triclinic Ba$_2$Fe$_3$O$_8$ (P-1) by r2SCAN+U -> energy separation to the next valence band of the same spin 0.13 eV
triclinic RbOsV$_2$O$_8$ (P-1) by DFT-r2SCAN -> energy separation to the next valence band of the same spin 0.02 eV
RbNa2CrF8 (P-1) by r2SCAN+U -> energy separation to the next valence band of the same spin 0.00 eV
monoclinic Rb$_3$FeSe$_4$ (C2) by r2SCAN+rVV10 -> energy separation to the next valence band of the same spin 0.25 eV
monoclinic LaVO$_3$ (P2$_1$/c) by r2SCAN+U -> energy separation to the next valence band of the same spin 0.00 eV
KTlOsCl6 (C2) by r2SCAN+rVV10 -> energy separation to the next valence band of the same spin 0.38 eV
NaLiCoCl4 (C2) by r2SCAN+U+rVV10 -> energy separation to the next valence band of the same spin 0.08 eV
monoclinic NbI$_3$ (C2/c) by r2SCAN+rVV10 -> energy separation to the next valence band of the same spin 0.00 eV